DFT results

YCeBa2O6 (space group P2_1/c) by r2SCAN -> distance between the nearest cerium and oxygen atoms 2.22 Å, distance between the nearest yttrium and oxygen atoms 2.24 Å, distance between the nearest barium and oxygen atoms 2.70 Å
ZnAgCaBa (space group Amm2) by r2SCAN -> distance between the nearest silver and zinc atoms 2.69 Å, distance between the nearest calcium and zinc atoms 3.15 Å, distance between the nearest barium and zinc atoms 3.45 Å
Al2ZnCu4Hf (space group R-3m) by r2SCAN -> distance between the nearest copper and zinc atoms 2.44 Å, distance between the nearest copper and aluminum atoms 2.47 Å, distance between the nearest hafnium and copper atoms 2.72 Å
PuSm3Cs3S8 (space group R-3m) by r2SCAN+rVV10 -> distance between the nearest plutonium and sulfur atoms 2.71 Å, distance between the nearest samarium and sulfur atoms 2.80 Å, distance between the nearest cesium and sulfur atoms 3.49 Å
EuSrH2Br2 (space group P4mm) by r2SCAN -> distance between the nearest europium and hydrogen atoms 2.48 Å, distance between the nearest strontium and hydrogen atoms 2.51 Å, distance between the nearest europium and bromine atoms 3.17 Å, distance between the nearest strontium and bromine atoms 3.19 Å
GaIn3Na4O8 (space group R-3m) by r2SCAN -> distance between the nearest gallium and oxygen atoms 2.07 Å, distance between the nearest indium and oxygen atoms 2.18 Å, distance between the nearest sodium and oxygen atoms 2.39 Å
CsLuSe2O8 (space group P-3) by r2SCAN -> distance between the nearest selenium and oxygen atoms 1.62 Å, distance between the nearest lutetium and oxygen atoms 2.19 Å, distance between the nearest cesium and oxygen atoms 3.25 Å
Co2B (space group Fddd) by r2SCAN -> nearest-neighbour spacing d(B–B) 2.07 Å, distance between the nearest cobalt and boron atoms 2.12 Å
Ag2NaCsI4 (space group I222) by r2SCAN+rVV10 -> distance between the nearest silver and iodine atoms 2.67 Å, distance between the nearest sodium and iodine atoms 3.05 Å, distance between the nearest cesium and iodine atoms 3.79 Å
AuHfLaAs3 (space group P2_1/m) by r2SCAN -> distance between the nearest gold and arsenic atoms 2.57 Å, distance between the nearest hafnium and arsenic atoms 2.71 Å, distance between the nearest lanthanum and arsenic atoms 2.99 Å
C12H17NO7 (space group C2) by r2SCAN+rVV10 -> distance between the nearest hydrogen and nitrogen atoms 1.02 Å, distance between the nearest carbon and hydrogen atoms 1.09 Å, distance between the nearest carbon and oxygen atoms 1.21 Å
MgY5S6 (space group C2/m) by r2SCAN -> distance between the nearest magnesium and sulfur atoms 2.62 Å, distance between the nearest yttrium and sulfur atoms 2.73 Å